Simulation summary

an adlayer of AlCl on Ru(0001), 1.02 nm² cell by rev-vdW-DF2 (remark: not checked against measurements; at best metastable in rev-vdW-DF2; a forced packing, past saturation) → mean adsorption energy per adsorbate at 13.8 per nm² (negative values mean binding) -2.08 eV
diamond cubic Si (space group Fd-3m), B on Si's site next to Te on Si's site, in its lowest form at each charge by HSE06 → formation energy change ΔE_form at the VBM for defect charge +1 and a -1.5% hydrostatic change in cell volume -38 meV, formation energy change ΔE_form at the VBM for defect charge +1 and a +1.5% hydrostatic change in cell volume 34 meV, formation energy relative to the unstrained crystal at -2% biaxial strain in the (001) plane, most stable orientation, defect charge +1, Fermi energy at the valence band edge 27 meV, formation energy relative to the unstrained crystal at +2% biaxial strain in the (001) plane, most stable orientation, defect charge +1, Fermi energy at the valence band edge 219 meV, formation enthalpy change of the defect in charge state +1 with uniaxial loading along [110] to -1% strain, preferred orientation, Fermi energy at the valence-band edge 52 meV, formation enthalpy change of the defect in charge state +1 with uniaxial loading along [110] to +1% strain, preferred orientation, Fermi energy at the valence-band edge 45 meV
bare amorphous InGaZnO4, In atom (in C6H15InN; bonded to 2 C and N, and to O of the surface) of reacted (3-dimethylaminopropyl)dimethylindium (split into C6H15InN (on O) and CH3 (on In)), coverage 0.86 per nm² by PBEsol ΔSCF on r2SCAN+rVV10 geometries (remark: not checked against measurements; one small patch, and a learned potential made the glass; other products may be lower) → core-level In 3d5/2 binding-energy shift (relative to In bonded to 3 C and N in gaseous InMe2(dmp)) 1.09 eV
dititanium nitride (space group P42/mnm), W diffusion via vacancies, occupying the Ti lattice site, associated with a missing Ti atom by PBEsol on r2SCAN geometries (remark: not checked against measurements) → binding energy of the solute–vacancy pair (positive values mean binding) 0.29 eV
gas-phase reaction GeMe3 → GeMe2 + Me by a collision-limit estimate on PBE0-D3(BJ) (remark: not checked against measurements; a structure keeps a stray imaginary mode) → log10 k∞ (s⁻¹), upper bound, 200 °C -5.5, log10 k∞ (s⁻¹), upper bound, 300 °C -1.4, log10 k∞ (s⁻¹), upper bound, 400 °C 1.4
gas-phase reaction MoO2(acac)2 + H2 → MoO2H(acac) + Hacac, acac: acetylacetonato by transition-state theory on PBE0-D3(BJ) (remark: not checked against measurements) → log10 of the reaction frequency per molecule (s⁻¹) in 100 Pa of co-reactant at 200 °C -10.6, log10 of the reaction frequency per molecule (s⁻¹) in 100 Pa of co-reactant at 300 °C -8.0, log10 of the reaction frequency per molecule (s⁻¹) in 100 Pa of co-reactant at 400 °C -6.1
a single Cu adatom on Cu(100) with Si in a quarter of its top layer by PBEsol (remark: the same calculation in r2SCAN+rVV10 missed its lab check on metal adatoms; the added element's arrangement is assumed) → ΔE_ads from the free atom (negative = exothermic) -3.375 eV
copper dialuminide (space group I4/mcm), antisite Cu on the Al sublattice (Cu_Al) by r2SCAN + dilute-defect thermodynamics (remark: not checked against measurements) → effective formation energy at 300 °C in the stoichiometric crystal 0.69 eV, apparent defect formation energy at 300 °C, 0.2 at.% excess Al 1.37 eV, apparent defect formation energy at 300 °C, 0.2 at.% excess Cu 0.00 eV
bare Cu2O(111), ordered monolayer of the thiol C12H26S (R-SH → RS* + H*, R = dodecyl, H* on a surface anion), 3.23 molecules per nm², 1 per cell by BEEF-vdW on rev-vdW-DF2 geometries (remark: not checked against measurements; a non-stoichiometric surface may be more stable; includes a rearrangement of the surface) → ΔE_rxn per molecule (vs uncoated surface + gas, negative if favourable) -2.28 eV
hydroxylated m-HfO2(-111) with 2.3 terminal and 2.3 bridging OH groups per nm², reaction O-H* + TaCl5 → O-TaCl4* + HCl (first ligand exchange), surface supercell of 1.31 nm² by ωB97M-V//r2SCAN+rVV10 (remark: r2SCAN+rVV10 missed its lab check on barriers; other bonds change too; the saddle may be that of another motion) → activation barrier relative to the adsorbed state 1.18 eV, transition-state energy relative to the separated reactants -2.07 eV, reverse activation energy from an intermediate 0.20 eV, energetic span of the reaction path, desorption included (largest rise from any state to a later one) 1.81 eV
a-In–Ga–Zn–O with cation ratio In:Ga:Zn = 1:1:4, Zn atom (bonded to 4 O; 2.46 Å from the defect) at interstitial H (charge -1; as H on metal; nearest metals Ga at 1.5 Å, In at 2.3 Å, Zn at 2.5 Å, Zn at 2.5 Å and Zn at 3.1 Å) by r²SCAN (remark: such values missed their lab check; a learned potential made the glass; usually not the lowest form at this charge; includes a lasting rearrangement of the glass) → ⁶⁷Zn quadrupolar coupling constant C_Q 27.6 MHz, electric field gradient asymmetry parameter 0.46
the gas-phase dissociation WCp(CO)2 → W(CO)2 + Cp by B2GP-PLYP-D3(BJ)//ωB97X-D3(BJ) (remark: not checked against measurements; a ground state's spin is unsure) → D_0 4.95 eV
F replacing O at the 180° (100) DW in tetragonal-phase PbTiO3, pseudomorphic to SrTiO3, q = +1, defect coordinates (0, 0.5, 0.5) referred to the non-polar parent structure, defect coverage of one per 65 Å² of wall, planar wall displacement by PBEsol on r2SCAN+rVV10 geometries (remark: not checked against measurements; uncorrected for its images' field, which can attract the wall) → energy barrier for the domain wall to step through the defect in the easier direction 0.300 eV, domain-wall step barrier through the defect, harder direction 0.356 eV, Ea for domain-wall motion past the defect (overall, easy direction) 0.395 eV, largest overall uphill energy for the domain wall to get past the defect, harder of the two directions 0.395 eV
gaseous PtCl(CO)2, name: dicarbonylchloroplatinum by binary-encounter-Bethe (BEB) theory on Hartree-Fock orbitals with an ωB97M-V threshold (remark: not checked against measurements; Hartree-Fock's electronic state may differ from DFT's) → 10 eV total electron ionisation (EI) cross-section 0.0888 Å², 12 eV total electron ionisation (EI) cross-section 0.472 Å², 15 eV total electron ionisation (EI) cross-section 1.75 Å², 20 eV total electron ionisation (EI) cross-section 4.14 Å², 30 eV total electron ionisation (EI) cross-section 8.25 Å², 50 eV total electron ionisation (EI) cross-section 12.0 Å²
isolated slab of 7 cation layers cleaved from bulk rutile SnO2 (P42/mnm) along the (101) plane, adsorbate-free by one-shot HSE06 on r2SCAN+rVV10 orbitals and geometries (remark: this method missed its lab check; the k-mesh can miss a band edge) → ionization energy from the bulk VBM averaged over both surfaces 8.66 eV
4H-silicon carbide, substitutional La impurity at the C site (La_C), 4H phase, 1×10²⁰ cm⁻³ of off-center La_C(h) in the -1 charge state, without electron-phonon scattering by HSE06 (partly with r2SCAN force constants) + T-matrix and Boltzmann transport (remark: the same calculation in r2SCAN missed its lab check on dopants that give free carriers; from a small supercell, whose images affect the defect strongly) → average defect scattering rate of 2 THz phonons from mass contrast alone 2.0 ns⁻¹, average defect scattering rate of 3 THz phonons from mass contrast alone 18 ns⁻¹, average defect scattering rate of 4 THz phonons from mass contrast alone 170 ns⁻¹, average defect scattering rate of 6 THz phonons from mass contrast alone 220 ns⁻¹, average defect scattering rate of 8 THz phonons from mass contrast alone 73 ns⁻¹, average defect scattering rate of 12 THz phonons from mass contrast alone 77 ns⁻¹
aluminum- and cerium-doped Pca2_1 HfO2 with the two dopants on 6.25% and 3.12% of the cation sites respectively and 1.56% of the O sites vacant for charge compensation, 0 GPa, Hf29Al2CeO63 quasirandom supercell, single configuration by HSE06 (remark: not checked against measurements) → mean optical dielectric constant 4.39
β-silicon nitride (space group P63/m), interstitial C (C_i), spin-polarized, total moment 2 μB at charge state 0 and 1 μB at charge state -1 by DD-r2SCAN → mass-weighted displacement ΔQ between charge states 0 and -1 2.89 amu^½ Å, max. atomic displacement, 0/-1 0.37 Å
tetragonal P42/nmc ZrO2 with La substituting 6.25% of the cation sites and charge-compensating vacancies on 1.56% of the O sites, coherent with the (001) plane of the polar phase at -3% biaxial strain, in its own most stable orientation, one SQS supercell (Zr30La2O63) by LDA (remark: not checked against measurements) → smallest of the three pseudocubic lattice parameters 4.890 Å, intermediate pseudocubic lattice constant 5.082 Å, longest pseudocubic lattice parameter 5.189 Å
Cu adatom on (001)-oriented C2/m CuAl with a mixed Al/Cu top layer, ideally cut slab, termination of lowest surface energy, bulk cell with β = 125° by RPBE + transition-state theory with r2SCAN vibrations (remark: the same calculation in r2SCAN missed its lab check on pure metals' adatoms) → log10 of the defect diffusion coefficient along [0-10] in cm²/s at 300 °C -7.0, log₁₀ δD (surface mass transport, cm³/s, 100 °C, along [0-10], stoichiometric) -27.3, log₁₀ δD (surface mass transport, cm³/s, 300 °C, along [0-10], stoichiometric) -21.3, log₁₀ δD (surface mass transport, cm³/s, 400 °C, along [0-10], stoichiometric) -19.6
B2 RuTi (space group Pm-3m), after r2SCAN structural relaxation by r²SCAN → vF (Fermi-surface average) 7.49 ×10⁵ m/s
wurtzite aluminum nitride, substitutional C impurity at the N site (C_N), spin magnetic moments of 0 and 1 μB in charge states +5 and +4, respectively, metastable in charge state +4 by HISS (remark: it has rearranged away from the named sites; an unsure charge correction; this method missed its lab check) → transition level ε(4+/5+) measured from the VBM 0.88 eV, transition level ε(4+/5+) measured down from the CBM 5.74 eV
reaction Al(acac)(CH3)* → Al(acac)* + CH3* on Mo(321), acac: acetylacetonate by harmonic transition-state theory on r2SCAN+rVV10//rev-vdW-DF2 (remark: the same calculation in rev-vdW-DF2 missed its lab check on barriers) → decadic logarithm of the forward rate coefficient in s⁻¹ at 200 °C 10.8, decadic logarithm of the forward rate coefficient in s⁻¹ at 300 °C 11.1, decadic logarithm of the forward rate coefficient in s⁻¹ at 400 °C 11.4, lg(k_rev/s⁻¹) at 300 °C, site-normalised, unit coverages 5.1
substitutional hydrogen on an oxygen site, H_O, in amorphous indium gallium zinc oxide (In:Ga:Zn = 5:1:3), total charge 0, r(H–Zn)₁ = 1.63 Å, r(H–Zn)₂ = 1.77 Å, r(H···O) = 2.71 Å to the nearest O by r²SCAN (remark: a learned potential made the glass) → Bader net charge on hydrogen -0.43 e
Ti(C2H5)I3* + H* → TiI3* + C2H6* on γ-TiAl(110) (Al termination) by r2SCAN+rVV10//rev-vdW-DF2 (remark: this method puts whole depositions too far uphill; the slab's lower magnetic state isn't used) → reaction energy at infinite separation of the adsorbed species 0.04 eV
C6* (chain) → CCCC* + C2* on Al/Rh-terminated RhAl(110), chain-C6: a chain of bare carbon atoms by optB88-vdW//rev-vdW-DF2 (remark: the same calculation in rev-vdW-DF2 missed its lab check) → Ea from the adsorbed reactant 1.87 eV
diffusion of the interstitial H along the Σ9 (221)[1-10] symmetric tilt grain boundary in CsCl-type NiAl by PBEsol (remark: not checked against measurements) → migration barrier Em, [1-10] direction 0.43 eV, migration barrier Em, [11-4] direction 0.72 eV, minimum migration barrier over directions, relative to the bulk value -0.13 eV, migration barrier in the easiest direction minus the bulk's, plus the segregation energy -0.66 eV
polar orthorhombic (Pca21) HfO2 with V on 3.12% of the cation sites and N on 1.56% of the anion sites, stress-free, one quasi-random Hf31VO63N cell, uniform polarization reversal with the polar and spacer layers swapping roles by r2SCAN+rVV10 (remark: not checked against measurements) → ferroelectric switching barrier 78.3 meV per formula unit, total energy change on polarization reversal with the dopant configuration frozen 10.6 meV per formula unit, Ps = ΔP/2 along the c axis 51.4 μC cm⁻²
cubic gallium arsenide, antisite As on the Ga sublattice (As_Ga), spin-polarized, total moment 0 μB at charge state +2 and 1 μB at charge state +1 by HSE06 (remark: such energies were too low in their lab check) → vertical emission energy for radiative capture of an electron by the defect in charge state +2 0.69 eV, optical ionization energy (vertical) for electron detrapping from charge +1 1.01 eV, vertical PL energy, valence band hole captured by the defect at q = +1 0.34 eV, Franck-Condon photoionization energy for hole release from charge +2 0.65 eV
a-In–Ga–Zn–O with cation ratio In:Ga:Zn = 5:1:6, In atom (bonded to 6 O; 2.50 Å from the defect) at interstitial H (charge +1; as a hydroxyl; nearest metals Zn at 2.3 Å, Zn at 2.5 Å, In at 2.5 Å, In at 2.7 Å and In at 2.9 Å) by r²SCAN (remark: such values missed their lab check, which had only other elements; a learned potential made the glass) → ¹¹⁵In quadrupole coupling C_Q (eQV_zz/h) -110 MHz, electric field gradient asymmetry parameter 0.71
reaction SiHN(CH3)2* → N(CH3)2* + SiH* on Si/Ti-terminated C54-TiSi2(131) (axes a < b < c) by r2SCAN+rVV10//rev-vdW-DF2 (remark: not checked against measurements) → reaction energy at infinite separation of the adsorbed species 0.25 eV
the gas-phase protolysis WF6 + HCOOH → W(HCOO)F5 + HF by r2SCAN-D4//ωB97X-D3(BJ) (ωB97X-V for some structures) (remark: the same calculation in ωB97M-V missed its lab check on activation energies) → H(TS) − H(separated reactants) at 298 K on the singlet (S = 0) surface 53.0 kJ/mol